| Compound | System | Functional | Remark | Result |
|---|---|---|---|---|
| amorphous Ga-Zn oxide (Ga:Zn = 5:1) | Ga atom (bonded to 5 O at 1.89 to 2.10 Å), defect-free, quenched sample 7 | r2SCAN meta-GGA | such values missed their lab check; a learned potential made the glass | ⁷¹Ga quadrupole coupling constant (C_Q) -20.4 MHz; electric field gradient asymmetry parameter 0.35 |
| amorphous oxide of Ga and Zn in the atomic ratio 1:5 | Ga atom (bonded to 4 O at 1.82 to 1.90 Å), defect-free, melt-quenched sample 5 | r2SCAN meta-GGA | such values missed their lab check; a learned potential made the glass | ⁷¹Ga quadrupole coupling constant (C_Q) 12.1 MHz; electric field gradient asymmetry parameter 0.74 |
| amorphous In-Ga-Zn oxide (In:Ga:Zn = 1:3:2) | Ga atom (bonded to 4 O at 1.82 to 1.89 Å) (the lower in coupling of 2 such), defect-free, quenched sample 8 | HSE06 on r2SCAN geometries | such values missed their lab check; a learned potential made the glass; the sign means little, as η is near 1 | ⁷¹Ga quadrupole coupling constant (C_Q) -22.4 MHz |
| amorphous indium gallium zinc oxide with an atomic ratio of In:Ga:Zn = 1:1:4 | Ga atom (bonded to 4 O; 2.88 Å from the defect) at interstitial H (charge -1; as a hydroxyl; nearest metals Zn at 2.3 Å, Zn at 2.5 Å, Zn at 2.5 Å, Zn at 2.6 Å and Ga at 2.9 Å) | LAK on r2SCAN geometries | such values missed their lab check; a learned potential made the glass; it may ionize in a larger cell; metals trap two of the electrons, and in HSE06 such forms are almost never as stable as charge +1; includes a lasting rearrangement of the glass | ⁷¹Ga quadrupole coupling constant (C_Q) 26.9 MHz |